vdW-DF-cx gives monoclinic YScN2 (No. 5) (biaxial ε∥ = -2%, (010) plane) a theoretical band gap of 0.00 eV.

r2SCAN+rVV10 predicts that tetragonal CaNi2Sb2O4Se2 (No. 139) (under uniaxial strain of -2.4% in the [110] direction) has a lattice constant a of 3.693 Å, a lattice constant c of 25.87 Å, a density of 5.865 g/cm³, a mean distance to the nearest neighbour of 2.188 Å, a shortest distance from O to its first shell of neighbours of 2.067 Å and a longest distance from O to its first shell of neighbours of 2.067 Å.

AM05 gives wolframite indium niobate (biaxial ε∥ = +2%, (001) plane) a hole mass (harmonic mean over directions) of 2.012 m_e.

PBEsol predicts that Ag3Cd2BiO6 (C2/m) (remark: without LO-TO splitting) has a top optical phonon of 556 cm-1.